First-principles data

At the HSE06 level, Tc on the Mg site (TcMg) in periclase (MgO) (charge +1, spin 1, about D4h symmetry, nucleus: O with 1 Tc at 2.12 Å and 5 Mg at 2.12 Å, 2.12 Å from the atom with the most spin, mean of 4 alike) shows a Fermi contact hyperfine coupling a_iso of ¹⁷O of -0.21 MHz, an anisotropic ¹⁷O hyperfine coupling constant b (A∥ = a + 2b) of -3.16 MHz, a ¹⁷O NQCC of -2.87 MHz, a η of 0.51, a spin density integrated over the atom's Voronoi cell of 0.033 electrons and a p-projected spin magnetization within the atom's PAW sphere of 0.014 electrons. At the r2SCAN+rVV10//rev-vdW-DF2 level, AlI₂/Ni₂Al₃(10-11) (Al-terminated) (remark: the same calculation in rev-vdW-DF2 missed its lab check; some starts fell apart, so it may be short-lived) shows a formation energy relative to Al(s), HI(g) and H₂(g) of -3.53 eV. According to PBEsol, the open step along [11-2] on the N-ended (111) surface of TiN (Fm-3m) (unreconstructed, one layer high, from the vicinal (7 11 9) surface with terraces 13.4 Å wide, lowest-energy edge termination in PBEsol at midway chemical potentials, whose least coordinated atom is N with 3 neighbours, with 1 fewer N atom per period than the crystal and its terraces would have, for the N atom with 5 neighbours within 2.53 Å) has an atomic shift from the bulk-truncated position perpendicular to the vicinal plane (positive toward the vacuum) of -0.11 Å and an average bond length change relative to bulk of -1.8 %. At the r2SCAN level, an In atom (bonded to 6 O; to 5 O without the defect; 3.03 Å from the defect) at an O vacancy (charge +2; the missing O was bonded to 3 In; nearest metals In at 2.4 Å, In at 2.5 Å, In at 3.0 Å, Zn at 3.1 Å and In at 3.2 Å) in amorphous In-Ga-Zn oxide (In:Ga:Zn = 3:1:1) (remark: not checked against measurements; a learned potential made the glass; without the cell's charged background, about 0.2 eV higher per unit of positive charge; with the core hole its sign may differ) shows an initial-state In 1s core-level shift (CLS) from the mean In binding energy in the defect-free film of 0.59 eV and an In 1s binding energy shift in the initial-state approximation, relative to the same atom without the defect of 0.37 eV. At the r2SCAN on HSE06 geometries level, Ge on the Zr site paired with Nb on the Zr site (GeZr–NbZr) in monoclinic ZrO₂ (charge -2, spin 1/2, about C1 symmetry, nucleus: O with 3 Zr at 2.12 to 2.31 Å, 1 Nb at 2.18 Å and 1 O at 2.42 Å, 2.18 Å from the atom with the most spin) shows a ¹⁷O NQCC of -1.38 MHz and a spin density integrated over the atom's Voronoi cell of 0.033 electrons. According to r2SCAN, the fcc Cu Σ5(310)[001] symmetric tilt grain boundary with substitutional Zn (one Zn atom per 0.20 nm² of boundary, pulled along its normal at 0 K with the lateral lattice held, 40-site bicrystal 3.6 Å across at its narrowest with boundaries 12 Å apart, strain counted from the clean bicrystal's length) (remark: not fully relaxed) has a largest interstitial hole radius at 18% strain, measured to the nearest atom centre of 2.7 Å and a greatest lateral slip between neighboring atoms at 18% applied strain of 1.3 Å. According to HSE06 on r2SCAN geometries, an O atom (bonded to 3 In and 1 Zn at 2.05 to 2.36 Å) in a-In-Zn-O (cation ratio In:Zn = 2:1) (defect-free, quenched sample 5) (remark: such values missed their lab check; a learned potential made the glass) has a NQCC C_Q for ¹⁷O of -2.32 MHz. According to r2SCAN, interstitial H in amorphous In-Sn oxide (In:Sn = 5:1) (charge -1, as a hydroxyl whose O is bonded to In at 2.19 Å, In at 2.23 Å, In at 2.38 Å, with the next O 1.72 Å from H) (remark: a learned potential made the glass; this method's wavenumbers just missed their lab check) has an O-H stretching mode frequency (harmonic) of 3215 cm-1, a d_O-H of 0.988 Å and a Bader charge on H of 0.62 e.